{"formula": "monoclinic Pd₅Ag₂CuAuSn₃", "sg": "Cm, no. 8", "xc": "HSE06", "remark": "doubtful: it includes the strain energy of another functional's geometry", "formation energy [eV/atom]": -0.41}
{"formula": "tetragonal LaPtBN", "sg": "P4/nmm, no. 129", "xc": "r2SCAN+SOC", "remark": "doubtful: it includes the strain energy of another functional's geometry", "formation energy [eV/atom]": -1.24}
{"formula": "trigonal LaZn₂As₂", "sg": "P3̄m1, no. 164", "xc": "vdW-DF2", "remark": "doubtful: it includes the strain energy of another functional's geometry", "formation energy [eV/atom]": -0.57}
{"formula": "tetragonal Mg₂ZnO₃", "sg": "P4/nmm, no. 129", "xc": "MS1", "remark": "doubtful: it includes the strain energy of another functional's geometry", "formation energy [eV/atom]": -2.33}
{"formula": "Sn4S5", "sg": "I4/m", "xc": "PBEsol", "formation energy [eV/atom]": -0.43}
{"formula": "rhombohedral ordered Y₂AgIn₀.₅Ga₀.₅", "sg": "R3̄m, no. 166", "xc": "HSE06", "remark": "doubtful: it includes the strain energy of another functional's geometry", "formation energy [eV/atom]": -0.54}
{"formula": "Hg2Zn3Se2S2Te", "sg": "Pm", "xc": "OFR2", "remark": "doubtful: it includes the strain energy of another functional's geometry", "formation energy [eV/atom]": -0.47}
{"formula": "RhCu8", "sg": "I4/mmm", "xc": "LDA", "remark": "doubtful: it includes the strain energy of another functional's geometry", "formation energy [eV/atom]": 0.03}
{"formula": "orthorhombic YLuCu₂C₂", "sg": "Fmmm, no. 69", "xc": "r²SCAN", "formation energy [eV/atom]": -0.32}
{"formula": "monoclinic ScBi₂SbTe₆", "sg": "Pm, no. 6", "xc": "r2SCAN+rVV10", "remark": "doubtful: it includes the strain energy of another functional's geometry", "formation energy [eV/atom]": -0.52}
{"formula": "tetragonal Ti₃Ni₄Bi₄", "sg": "I4̄2m, no. 121", "xc": "SevenNet-0+D3(BJ) (machine-learned potential)", "formation energy [eV/atom]": -0.29}
{"formula": "monoclinic Li₄SO₃H₄", "sg": "Pm, no. 6", "xc": "HSE06", "formation energy [eV/atom]": -1.39}